Simulation summary

r2SCAN+rVV10 run on Cd2GeAs4 (space group No. 62), Sb atom occupying a Cd lattice site, 1 in 8 (remark: doubtful) finished: substitution energy E_sub = 1.6 eV
r²SCAN run on Zr5Se3S (space group No. 8) finished: crystal density = 6.143 g cm⁻³, mean NN distance = 2.714 Å, unit cell dimension a = 14.66 Å, length of lattice vector b = 3.635 Å, cell length c = 10.21 Å, interaxial angle β in the conventional cell = 133.9 degrees
HSE run on Ba2ZnO3 (space group C2/c), S substituting for O (site 3 of 4), 1 in 12 finished: substitution energy E_sub = 1.6 eV
MACE-MPA-0 (machine-learned potential) run on Au2Cs3I (space group No. 123), neutral missing Au atom, 24-atom cell, from the pure elements finished: formation energy E_f = 0.7 eV
OFR2 run on Ni2AuIn2 (space group P3m1), Pt substituting for Au (6-fold site), 1 in 6 finished: DOS within ~0.4 eV of EF = 0.592 states/eV per atom
HSE run on Y6Al2N (space group Fm-3m), neutral Al vacancy, 36-atom cell, from the pure elements (remark: doubtful: it includes the strain energy of another functional's geometry) finished: formation energy E_f = 3.3 eV
r²SCAN run on ZnRhSc2 (space group No. 123), (110) slab, 9.1 Å film finished: surface energy γ = 1.4 J/m2
MEAM (force field) run on Co2Ti3 (space group No. 123) finished: incompressibility = 154 GPa
MS0 run on Sc4RhGa3 (space group P4/mmm), (110) surface, 11.6 Å film (remark: doubtful: it includes the strain energy of another functional's geometry) finished: surface energy γ = 1.4 J/m2
r²SCAN run on CaPtAl (space group P4/nmm) finished: unit cell dimension a = 4.233 Å, cell length c = 7.037 Å, crystal density = 6.906 g cm⁻³, mean NN distance = 2.744 Å, smallest interatomic separation = 2.526 Å
GGA-PBEsol run on In4Pd (space group No. 125) finished: formation energy = -0.2 eV per atom
HISS run on Ni7Nb6 (space group No. 166), (10-11) slab, 12.4 Å film finished: work function Φ = 4.1 eV
r2SCAN+D3(BJ) run on ZrY2As3 (space group No. 139), (110) slab, 11.3 Å film finished: work function Φ = 3.5 eV
HSE run on NiPd4La2Sb3 (space group No. 115), neutral missing Pd atom (site 2 of 3), 30-atom cell finished: DOS within ~0.4 eV of EF = 0.480 states/eV per atom
GGA-PBEsol run on TiMnIrGe (space group F-43m), neutral Ir vacancy, 32-atom cell (remark: doubtful: the moment doesn't fit the electron count, so bands are partly filled on this k-mesh) finished: total magnetic moment per cell = 2.778 μ_B, largest local magnetic moment (spin contribution) = 2.404 μ_B
TASK run on Ba5P4 (space group No. 64) finished: calculated width of the largest electronic gap close to EF = 1.853 eV, calculated ε(lowest unoccupied) − ε(highest occupied) = 1.853 eV
HSE run on Ga5InP3Sb3 (space group No. 1), neutral interstitial In, 24-atom cell, from the pure elements (remark: doubtful: it includes the strain energy of another functional's geometry) finished: formation energy E_f = 2.9 eV
GGA-PBEsol run on GaNbHf2, (110) slab, about 7 Å thick, with In for the outermost Ga finished: DOS within ~0.2 eV of EF = 0.985 states/eV per atom
r2SCAN+D3(BJ) run on CrTe2I (space group C2/m), sheet, 1 layer finished: directional harmonic mean hole mass ⟨1/mh*⟩⁻¹ = 0.350 m₀, largest local magnetic moment (spin contribution) = 3.289 μ_B
r²SCAN run on FeInZn3O6 (space group No. 160), neutral Cu in an interstitial position, 33-atom cell, from the pure elements (remark: not the ground state; doubtful: it includes the strain energy of another functional's geometry) finished: formation energy E_f = 2.6 eV
DFT-LDA run on PtVS2Se2 (space group No. 12), atomically thin sheet, 1 layer finished: DOS within ~0.2 eV of EF = 0.506 states/eV per atom, spin polarisation near the Fermi level = -13.33 %, largest local magnetic moment (spin contribution) = 0.345 μ_B
BLYP+SOC run on CeGa2 (space group P6/mmm), (11-20) surface, 4.2 Å film finished: calculated E_gap = 0.0 eV [experiment: bulk CeGa2 (AlB2 type, P6/mmm): band gap 0 eV (a metal, no gap)]
MVS run on RuTa2 (space group No. 63) finished: DOS within ~0.4 eV of EF = 0.717 states/eV per atom
vdW-DF2 run on NiFe5 (space group No. 12), (010) slab, 14.6 Å film (remark: not the ground state) finished: total magnetic moment per atom = 1.2 μB/atom
SOGGA11 run on NiSrSi2 (space group No. 11) finished: calculated E_gap = 0.0 eV
rVV10 run on Al5CuY3, (10-10) slab, about 12 Å thick (on the ordered crystal's own axes), with La for the outermost Y finished: calculated E_gap = 0.0 eV
r2SCAN+rVV10 run on HgLi2SiSe4 (space group No. 121), neutral missing Li atom, 32-atom cell (remark: doubtful) finished: total magnetic moment per cell = 0.334 μ_B, largest local magnetic moment (spin contribution) = 0.039 μ_B
r²SCAN run on Zn4Be2SeTe5 (space group No. 8), neutral missing Be atom (next to 4 Te), 36-atom cell, from the pure elements finished: formation energy E_f = 2.1 eV
SevenNet-l3i5+D3(BJ) (machine-learned potential) run on In3Se2S (space group No. 156), neutral missing Se atom (site 1 of 4), 48-atom cell, from the pure elements finished: formation energy E_f = 2.1 eV
PBEsol+DMFT run on FeCuSb (space group No. 166), Li atom occupying a Cu lattice site (6-fold site), 1 in 8 finished: largest persistent d-electron local moment in the paramagnet = 1.181 μ_B, largest unscreened (instantaneous) d-shell local moment = 2.048 μ_B
WC run on Co3PdSiGe3 (space group No. 8), (010) slab, 7.1 Å film finished: DOS within ~0.2 eV of EF = 0.701 states/eV per atom
HSE run on Pt3CoPd4Fe (space group No. 8) (remark: doubtful: it includes the strain energy of another functional's geometry) finished: energy relative to the composition-weighted average of FePd4Pt4 and FePd4Co4 in their C2/m forms = -59.72 meV/atom